At the HSE06 (relaxed in HSE06) + transition-state theory with r2SCAN prefactors level, O-site vacancy in a low-density amorphous InGaZnO$_{4}$ model (4.75 g/cm³) (N = 168 atoms, sample 7) (remark: a learned potential made the glass; not checked against measurements) shows a log D (base 10, D in cm²/s) at 100 °C with E$_{F}$ pinned at the CBM and trapping in the 0 charge state of -32.2, a log D (base 10, D in cm²/s) at 200 °C with E$_{F}$ pinned at the CBM and trapping in the 0 charge state of -26.0, a log D (base 10, D in cm²/s) at 300 °C with E$_{F}$ pinned at the CBM and trapping in the 0 charge state of -21.9 and a log D (base 10, D in cm²/s) at 400 °C with E$_{F}$ pinned at the CBM and trapping in the 0 charge state of -19.1.